First-principles data

Crystal & Space group & Case & measured & Theory & Result \\
\hline
FeSiB & Pnnm & - & - & r2SCAN & calculated density 4.83 g cm⁻³; formation energy with respect to competing phases 276 meV/atom; cohesive energy 5.13 eV per atom; electronic density of states at the Fermi level N(E$_{F}$) 0.08 per eV per atom \\
θ-Ni2Si & P63/mmc & - & density 7.91 g/cm³ (θ, hexagonal, high-temperature) & r2SCAN & calculated density 7.57 g cm⁻³; formation energy with respect to competing phases 50 meV/atom; cohesive energy 5.12 eV per atom; electronic density of states at the Fermi level N(E$_{F}$) 0.56 per eV per atom \\
MnFe$_{7}$ & I4/mmm & - & - & r2SCAN & calculated density 7.59 g cm⁻³; formation energy with respect to competing phases 59 meV/atom; cohesive energy 4.43 eV per atom; electronic density of states at the Fermi level N(E$_{F}$) 0.66 per eV per atom \\
HeCu16 & Im-3m & no spin & - & r2SCAN & calculated density 8.76 g cm⁻³; cohesive energy 3.42 eV per atom; electronic density of states at the Fermi level N(E$_{F}$) 0.263 per eV per atom \\
Y$_{2}$Mg$_{3}$In$_{3}$ & Pmmm & - & - & r²SCAN+rVV10 & calculated density 5.18 g cm⁻³; formation energy with respect to competing phases 24 meV/atom; cohesive energy 3.19 eV per atom; electronic density of states at the Fermi level N(E$_{F}$) 0.42 per eV per atom \\
Sr$_{3}$SbP & P2$_{1}$/c & - & - & r²SCAN+rVV10 & calculated density 4.06 g cm⁻³; formation energy with respect to competing phases 43 meV/atom; cohesive energy 3.67 eV per atom \\
AgHg$_{2}$AlS$_{4}$ & I$\bar{4}$2m & - & - & r²SCAN+rVV10 & calculated density 5.95 g cm⁻³; formation energy with respect to competing phases 27 meV/atom; cohesive energy 3.12 eV per atom \\
ScNb$_{2}$B$_{6}$ & P6/mmm & - & - & r²SCAN+rVV10 & calculated density 5.81 g cm⁻³; formation energy with respect to competing phases 19 meV/atom; cohesive energy 7.07 eV per atom; electronic density of states at the Fermi level N(E$_{F}$) 0.21 per eV per atom \\
Zr$_{3}$Co$_{8}$Cu & R$\bar{3}$m & - & - & r2SCAN & calculated density 8.34 g cm⁻³; formation energy with respect to competing phases 56 meV/atom; cohesive energy 5.06 eV per atom; electronic density of states at the Fermi level N(E$_{F}$) 0.91 per eV per atom \\
BiAsSe & Pnma & - & - & r²SCAN+rVV10 & calculated density 7.60 g cm⁻³; formation energy with respect to competing phases 62 meV/atom; cohesive energy 2.96 eV per atom; electronic density of states at the Fermi level N(E$_{F}$) 0.02 per eV per atom \\
CuAl2-type Zr$_{2}$Ni & - & - & density 7.234 g/cm³ (single crystal, 293 K) & r2SCAN & calculated density 7.29 g cm⁻³; formation energy with respect to competing phases -1 meV/atom; cohesive energy 5.65 eV per atom; electronic density of states at the Fermi level N(E$_{F}$) 0.95 per eV per atom \\
Y8Sc24N32Cl & C2 & no spin & - & r2SCAN & calculated density 4.70 g cm⁻³; cohesive energy 6.32 eV per atom; electronic density of states at the Fermi level N(E$_{F}$) 0.055 per eV per atom \\
ScTi$_{2}$PN & Cmcm & - & - & r2SCAN & calculated density 4.56 g cm⁻³; cohesive energy 5.79 eV per atom; electronic density of states at the Fermi level N(E$_{F}$) 0.419 per eV per atom \\
UPt$_{3}$B & P4mm & - & - & r2SCAN & calculated density 17.17 g cm⁻³; formation energy with respect to competing phases -49 meV/atom; cohesive energy 6.51 eV per atom; electronic density of states at the Fermi level N(E$_{F}$) 0.65 per eV per atom \\
Ba$_{3}$Al$_{2}$Si$_{2}$ & Immm & - & - & r2SCAN & calculated density 3.91 g cm⁻³; formation energy with respect to competing phases -21 meV/atom; cohesive energy 3.69 eV per atom; electronic density of states at the Fermi level N(E$_{F}$) 0.39 per eV per atom \\
Sr$_{3}$MgAu$_{3}$ & C2/m & - & - & r2SCAN & calculated density 7.32 g cm⁻³; formation energy with respect to competing phases 22 meV/atom; cohesive energy 3.19 eV per atom; electronic density of states at the Fermi level N(E$_{F}$) 0.47 per eV per atom \\
HfNbO4 & I41md & - & - & r²SCAN+rVV10 & calculated density 7.59 g cm⁻³; formation energy with respect to competing phases 95 meV/atom; cohesive energy 7.40 eV per atom \\
Sr$_{3}$Ga$_{2}$O$_{6}$ & P2$_{1}$ & - & - & r²SCAN+rVV10 & calculated density 4.73 g cm⁻³; formation energy with respect to competing phases 59 meV/atom; cohesive energy 5.30 eV per atom \\
NaYI4 & P2/c & - & - & r2SCAN & calculated density 4.15 g cm⁻³; formation energy with respect to competing phases 32 meV/atom; cohesive energy 3.27 eV per atom \\
PdO2 & P-3m1 & - & PdO2 (rutile, P42/mnm): density 7.44 g/cm³ (powder, pycnometric) & r2SCAN & calculated density 6.49 g cm⁻³; formation energy with respect to competing phases 17 meV/atom; cohesive energy 3.69 eV per atom \\
Nd$_{3}$Zn$_{4}$Si$_{4}$ & Immm & - & - & revTPSS & calculated density 6.43 g cm⁻³; electronic density of states at the Fermi level N(E$_{F}$) 0.27 per eV per atom \\
Mg$_{2}$CdSeS$_{2}$ & Cmc2$_{1}$ & - & - & r²SCAN+rVV10 & calculated density 3.45 g cm⁻³; formation energy with respect to competing phases 59 meV/atom; cohesive energy 3.62 eV per atom \\
ordered Hf$_{2.5}$Zr$_{0.5}$Os$_{2}$ & P4/mmm & - & - & r2SCAN & calculated density 15.98 g cm⁻³; formation energy with respect to competing phases 20 meV/atom; cohesive energy 7.60 eV per atom; electronic density of states at the Fermi level N(E$_{F}$) 0.41 per eV per atom \\
ScWO4 & P2/c & - & - & r²SCAN+U+rVV10 & calculated density 7.15 g cm⁻³ \\
Ti$_{2}$Si$_{3}$ & Fmmm & - & - & r2SCAN & calculated density 4.08 g cm⁻³; formation energy with respect to competing phases 98 meV/atom; cohesive energy 5.22 eV per atom; electronic density of states at the Fermi level N(E$_{F}$) 0.21 per eV per atom \\
NaV2O4 & Pnma & - & - & r²SCAN+U & calculated density 4.42 g cm⁻³; formation energy with respect to competing phases -4 meV/atom \\
Ta$_{3}$Nb$_{2}$Ru & Imma & - & - & r2SCAN & calculated density 13.42 g cm⁻³; formation energy with respect to competing phases 14 meV/atom; cohesive energy 7.38 eV per atom; electronic density of states at the Fermi level N(E$_{F}$) 0.77 per eV per atom \\
HfBi$_{4}$ & P4/mcc & - & - & r²SCAN+rVV10 & calculated density 11.12 g cm⁻³; formation energy with respect to competing phases 118 meV/atom; cohesive energy 3.38 eV per atom; electronic density of states at the Fermi level N(E$_{F}$) 0.70 per eV per atom \\
Pt$_{3}$Cu$_{7}$ & C2/m & - & - & r2SCAN & calculated density 13.47 g cm⁻³; formation energy with respect to competing phases 8 meV/atom; cohesive energy 4.58 eV per atom; electronic density of states at the Fermi level N(E$_{F}$) 0.36 per eV per atom \\
Mn$_{3}$Al & I4/mmm & - & - & r2SCAN & calculated density 5.94 g cm⁻³; formation energy with respect to competing phases -24 meV/atom; cohesive energy 3.51 eV per atom; electronic density of states at the Fermi level N(E$_{F}$) 0.54 per eV per atom \\
Mg$_{8}$Hg$_{3}$ZrS$_{12}$ & P1 & - & - & r2SCAN & calculated density 3.65 g cm⁻³; formation energy with respect to competing phases 156 meV/atom; cohesive energy 3.57 eV per atom \\
CsTlO$_{2}$ & P6$_{3}$/mmc & - & - & vdW-DF-cx & calculated density 8.50 g cm⁻³; formation energy with respect to competing phases -25 meV/atom \\